[PBE] SrSnPb2 (P4/mmm): ΔE_f = -0.36 eV per atom
[PBEsol+D3] CaGa2Si2 (I4/mmm) (remark: doubtful: it includes the strain energy of another functional's geometry): ΔE_f = -0.22 eV per atom
[SevenNet-l3i5 (machine-learned potential)] monoclinic scandium tantalate (Pc, #7): ΔE_f = -3.15 eV per atom
[LDA] monoclinic NbMoW2S3Se5 (Pm, #6): ΔE_f = -0.84 eV per atom